two-atom system of uncharged Kr and Sr in free space, lowest-energy state found, with respect to the isolated atoms by scalar-relativistic PBE0 (remark: not checked against measurements) -> interaction energy (3.5 Å apart) 0.143 eV, interaction energy (3.75 Å apart) 0.081 eV, interaction energy (4 Å apart) 0.042 eV
two-atom system of uncharged Be and B in free space, lowest-energy state found, with respect to the isolated atoms by scalar-relativistic PBE0 (remark: not checked against measurements) -> interaction energy (0.25 Å apart) 383.9 eV, interaction energy (0.3 Å apart) 261.3 eV, interaction energy (0.35 Å apart) 183.3 eV, interaction energy (0.4 Å apart) 132.3 eV, interaction energy (0.45 Å apart) 98.17 eV, interaction energy (0.5 Å apart) 74.89 eV
two-atom system of uncharged Ba and Os in free space, lowest-energy state found, with respect to the isolated atoms by scalar-relativistic r2SCAN (remark: not checked against measurements; lacks spin-orbit coupling, which matters here) -> interaction energy (2 Å apart) -1.154 eV, interaction energy (2.2 Å apart) -2.698 eV
two-atom system of uncharged Ga and Se in free space, lowest-energy state found, with respect to the isolated atoms by scalar-relativistic PBE0 (remark: not checked against measurements) -> interaction energy (0.6 Å apart) 933.9 eV, interaction energy (0.7 Å apart) 542.6 eV, interaction energy (0.8 Å apart) 304.5 eV, interaction energy (0.9 Å apart) 178.0 eV, interaction energy (1 Å apart) 108.3 eV, interaction energy (1.1 Å apart) 67.64 eV
an isolated pair of neutral Ca and Mn atoms, lowest electronic state found, relative to the separate atoms by scalar-relativistic PBE0 (remark: not checked against measurements) -> interaction energy (0.2 Å apart) 9475.6 eV, interaction energy (0.25 Å apart) 5912.7 eV, interaction energy (0.3 Å apart) 3836.1 eV, interaction energy (0.35 Å apart) 2568.8 eV, interaction energy (0.4 Å apart) 1786.2 eV, interaction energy (0.45 Å apart) 1290.2 eV
two-atom system of uncharged Ta and Re in free space, lowest-energy state found, with respect to the isolated atoms by scalar-relativistic Hartree-Fock (remark: not checked against measurements; lacks spin-orbit coupling, which matters here) -> interaction energy (1.8 Å apart) 5.020 eV, interaction energy (2 Å apart) 1.991 eV
two-atom system of uncharged He and Ba in free space, lowest-energy state found, with respect to the isolated atoms by scalar-relativistic r2SCAN (remark: not checked against measurements) -> interaction energy (2.4 Å apart) 0.455 eV, interaction energy (2.6 Å apart) 0.334 eV, interaction energy (2.8 Å apart) 0.265 eV, interaction energy (3 Å apart) 0.218 eV, interaction energy (3.25 Å apart) 0.168 eV, interaction energy (3.5 Å apart) 0.124 eV
an isolated pair of neutral Y and Os atoms, lowest electronic state found, relative to the separate atoms by scalar-relativistic LDA (remark: not checked against measurements) -> interaction energy (0.35 Å apart) 9979.5 eV, interaction energy (0.4 Å apart) 6857.0 eV, interaction energy (0.45 Å apart) 4814.6 eV, interaction energy (0.5 Å apart) 3402.2 eV, interaction energy (0.6 Å apart) 1798.6 eV, interaction energy (0.7 Å apart) 1028.6 eV
two-atom system of uncharged Si and Fe in free space, lowest-energy state found, with respect to the isolated atoms by scalar-relativistic ωB97M-V (remark: not checked against measurements) -> interaction energy (0.5 Å apart) 737.7 eV, interaction energy (0.6 Å apart) 428.1 eV, interaction energy (0.7 Å apart) 260.9 eV, interaction energy (0.8 Å apart) 156.3 eV, interaction energy (0.9 Å apart) 92.74 eV, interaction energy (1 Å apart) 55.76 eV
two-atom system of uncharged Ca and Hg in free space, lowest-energy state found, with respect to the isolated atoms by scalar-relativistic PBE0 (remark: not checked against measurements) -> interaction energy (0.3 Å apart) 9119.3 eV, interaction energy (0.35 Å apart) 6131.8 eV, interaction energy (0.4 Å apart) 4231.2 eV, interaction energy (0.45 Å apart) 2994.7 eV, interaction energy (0.5 Å apart) 2178.0 eV, interaction energy (0.6 Å apart) 1231.1 eV
two-atom system of uncharged Y and Pt in free space, lowest-energy state found, with respect to the isolated atoms by scalar-relativistic LDA (remark: not checked against measurements) -> interaction energy (0.8 Å apart) 644.9 eV, interaction energy (0.9 Å apart) 386.6 eV, interaction energy (1 Å apart) 233.7 eV
two-atom system of uncharged Na and Bi in free space, lowest-energy state found, with respect to the isolated atoms by scalar-relativistic PBE0 (remark: not checked against measurements) -> interaction energy (0.6 Å apart) 783.8 eV, interaction energy (0.7 Å apart) 470.3 eV, interaction energy (0.8 Å apart) 297.0 eV
two-atom system of uncharged Ru and Ir in free space, lowest-energy state found, with respect to the isolated atoms by scalar-relativistic CCSD(T) (remark: not checked against measurements) -> interaction energy (0.4 Å apart) 7682.0 eV, interaction energy (1 Å apart) 242.1 eV
two-atom system of uncharged Si and Rb in free space, lowest-energy state found, with respect to the isolated atoms by scalar-relativistic CCSD(T) (remark: not checked against measurements) -> interaction energy (0.3 Å apart) 3931.3 eV, interaction energy (0.35 Å apart) 2690.7 eV, interaction energy (0.4 Å apart) 1929.1 eV, interaction energy (0.45 Å apart) 1432.5 eV, interaction energy (0.5 Å apart) 1074.5 eV, interaction energy (0.6 Å apart) 605.9 eV
two-atom system of uncharged S and Bi in free space, lowest-energy state found, with respect to the isolated atoms by scalar-relativistic CCSD(T) (remark: not checked against measurements) -> interaction energy (0.4 Å apart) 3692.6 eV, interaction energy (0.45 Å apart) 2637.1 eV, interaction energy (0.6 Å apart) 1107.1 eV, interaction energy (0.7 Å apart) 664.1 eV, interaction energy (0.8 Å apart) 405.7 eV, interaction energy (0.9 Å apart) 255.1 eV
an isolated pair of neutral Ar and Ru atoms, lowest electronic state found, relative to the separate atoms by scalar-relativistic MP2 (remark: not checked against measurements) -> interaction energy (2.4 Å apart) 0.566 eV, interaction energy (2.6 Å apart) 0.290 eV, interaction energy (2.8 Å apart) 0.149 eV, interaction energy (3 Å apart) 0.072 eV, interaction energy (3.25 Å apart) 0.019 eV